formula, symmetry, method, remark, ΔHf [eV atom⁻¹]
orthorhombic Ta2TiN3, Amm2, DFT (r2SCAN), -, -1.39
Mg4Sc4ZnCu, Cmmm, optB86b-vdW, doubtful: it includes the strain energy of another functional's geometry, -0.14
tetragonal ordered Mg0.8Zn0.2Se, I4/m, r2SCAN+D3(BJ), -, -1.29
rhombohedral KGeP, R3m, PET-OMAD-S (machine-learned potential), -, -0.32
Ta2PdSb3, P-4m2, PET-OMAD-S (machine-learned potential), -, -0.18
trigonal ordered Mg0.5Zn0.5S0.75Se0.25, P3m1, MS1, doubtful: it includes the strain energy of another functional's geometry, -1.10
rhombohedral NaAg2TlCl6, R3, r2SCAN+SOC, -, -1.02
rhombohedral ordered BiTe0.5S0.5, R3m, PET-OMat-S (machine-learned potential), -, -0.04